{"compound": "Sc2CuInO5", "space_group": "P3m1", "method": "MACE-MPA-0 (machine-learned potential)", "remark": "doubtful: it relaxed to a cell whose proportions differ from the given one's by over 8%", "E_f [eV per atom]": -2.35}
{"compound": "YGe3", "space_group": "Cmcm", "method": "DFT (PBEsol)", "E_f [eV per atom]": -0.54}
{"compound": "HNiTe2", "space_group": "Pmn21", "method": "PET-OMat-S (machine-learned potential)", "remark": "doubtful: it includes the strain energy of another functional's geometry", "E_f [eV per atom]": -0.03}
{"compound": "ZrCu6Al", "space_group": "P4/mmm", "method": "r²SCAN+SOC", "E_f [eV per atom]": -0.06}
{"compound": "La3Ru2NiSn3", "space_group": "P-62m", "method": "r2SCAN meta-GGA", "E_f [eV per atom]": -0.57}
{"compound": "Co3CuNi4", "space_group": "P2/m", "method": "PET-OMat-S (machine-learned potential)", "E_f [eV per atom]": 0.04}
{"compound": "Al5N2As3", "space_group": "R3m", "method": "DFT (PBEsol)", "E_f [eV per atom]": -0.45}
{"compound": "TiAlTa2O8", "space_group": "I-4", "method": "r2SCAN meta-GGA", "E_f [eV per atom]": -3.12}
{"compound": "Ta2B (ditantalum boride)", "space_group": "I4/mcm", "method": "RPA@r²SCAN", "E_f [eV per atom]": -0.58}
{"compound": "ScTi2InN", "space_group": "P4/mmm", "method": "r2SCAN meta-GGA", "E_f [eV per atom]": -1.06}
{"compound": "NiAsO2", "space_group": "P1", "system": "spins ferromagnetic", "method": "AM05", "remark": "doubtful: it includes the strain energy of another functional's geometry", "E_f [eV per atom]": -0.58}
{"compound": "HfSn3S4Se4", "space_group": "Pm", "method": "rev-vdW-DF2", "E_f [eV per atom]": -0.67}
{"compound": "KCN (potassium cyanide)", "space_group": "Pmmn", "method": "DFT-LDA", "E_f [eV per atom]": -0.25, "observed": "KCN (Fm-3m): formation enthalpy = -113 kJ/mol (298 K)"}
{"compound": "VCrP", "space_group": "P-31m", "method": "r²SCAN+rVV10", "E_f [eV per atom]": -0.18}
{"compound": "PtTeO", "space_group": "P4/mmm", "method": "r2SCAN meta-GGA", "E_f [eV per atom]": -0.02}
{"compound": "C2H12Tl2N2", "space_group": "P21/c", "method": "PET-MAD-S 1.6+D3(BJ) (machine-learned potential)", "E_f [eV per atom]": 0.13}
{"compound": "Mn3Pd3Pt2Ni2", "space_group": "P4mm", "method": "HSE06 hybrid DFT", "remark": "doubtful: it relaxed to a cell whose proportions differ from the given one's by over 8%", "E_f [eV per atom]": -0.39}
{"compound": "Bi5SiS5", "space_group": "C2/m", "method": "DFT (PBEsol)", "E_f [eV per atom]": -0.17}
{"compound": "CaZnAs", "space_group": "C2/m", "method": "HSE06 hybrid DFT", "E_f [eV per atom]": -0.85}
{"compound": "W2Ta3Ni", "space_group": "P4/mmm", "method": "r2SCAN meta-GGA", "E_f [eV per atom]": 0.11}
{"compound": "Ti5NbFe6", "space_group": "Immm", "method": "SevenNet-l3i5 (machine-learned potential)", "E_f [eV per atom]": -0.41}
{"compound": "WAl4", "space_group": "I4/m", "method": "PET-MAD-S 1.6 (machine-learned potential)", "E_f [eV per atom]": -0.19}
{"compound": "CaVAsO6", "space_group": "P312", "method": "r²SCAN+rVV10", "remark": "doubtful: it includes the strain energy of another functional's geometry", "E_f [eV per atom]": -2.41}
{"compound": "CdHg4Se5", "space_group": "I-4", "method": "PET-OMAD-S (machine-learned potential)", "E_f [eV per atom]": -0.27}